First-principles data

We ran hybrid DFT (HSE06) on neutral H in an interstitial position in Ti₃Cu₂Al (P4/mmm) (relative to the pure elements, supercell of 24 atoms) (remark: doubtful: it includes the strain energy of another functional's geometry) and found that its formation enthalpy is -0.44 eV.

We ran DFT-LDA on a neutral Al-site vacancy in Al₂O₃ (Cm) (oxygen-rich, 30 atoms/cell) (remark: doubtful: it includes the strain energy of another functional's geometry) and found that its formation enthalpy is 5.50 eV.

When a neutral Rh-on-Ge antisite in Ba2Rh5Ge4 (Fmmm) (33-atom cell, from the pure elements) is calculated with DFT (r2SCAN), the formation enthalpy is 1.89 eV.

We ran hybrid DFT (HSE06) on a neutral S-site vacancy (next to 4 Cd) in Cd₃ZnS₂Te₂ (Pmm2) (relative to the pure elements, supercell of 32 atoms) (remark: doubtful: it includes the strain energy of another functional's geometry) and found that its formation enthalpy is 2.91 eV.